DFT results

When TlCuSe (P63/mmc) (fixed KCuSe cell) is calculated with HSE, the photon energy at which the absorption coefficient reaches 10 μm⁻¹ is 2.127 eV, the R(589 nm) is 35.38 %, the refractive index at a wavelength of 589 nm is 3.881, the imaginary refractive index (589 nm) is 0.448, the refractive index at a wavelength of 193 nm is 1.647 and the imaginary refractive index (193 nm) is 2.181.